Calculated properties

Within r²SCAN, orthorhombic Y3Au4In2 (#38) is found to have a number of 4d electrons per yttrium atom in filled states of 2.1, an yttrium 4d band centre (filled states only, Fermi level at zero) of -2.54 eV, a number of 5d electrons per gold atom in filled states of 9.6, a gold 5d band centre (filled states only, Fermi level at zero) of -5.01 eV, a number of 5s electrons per indium atom in filled states of 1.2 and an indium 5s band centre (filled states only, Fermi level at zero) of -5.93 eV.

orthorhombic BaRh3Si6 (#63) was studied in r²SCAN, where its imaginary dielectric function ε2 (interband only) at 0.5 eV equals 29, its imaginary dielectric function ε2 (interband only) at 0.75 eV equals 22, its imaginary dielectric function ε2 (interband only) at 1 eV equals 20, its imaginary dielectric function ε2 (interband only) at 1.25 eV equals 18, its imaginary dielectric function ε2 (interband only) at 1.5 eV equals 16 and its imaginary dielectric function ε2 (interband only) at 2 eV equals 19.

trigonal Hf4Bi2SbP (#164) was studied in r²SCAN, where its Hf 5d partial density of states at the Fermi level per eV per Hf atom equals 0.44, its Bi 6s partial density of states at the Fermi level per eV per Bi atom equals 0.005, its Bi 6p partial density of states at the Fermi level per eV per Bi atom equals 0.059, its Sb 5s partial density of states at the Fermi level per eV per Sb atom equals 0.001, its Sb 5p partial density of states at the Fermi level per eV per Sb atom equals 0.036 and its P 3p partial density of states at the Fermi level per eV per P atom equals 0.024.

Within r²SCAN, monoclinic Y2Co2Zn (#15) is found to have a maximum ρλ over the transport axes of 42.1 ×10⁻¹⁶ Ω m².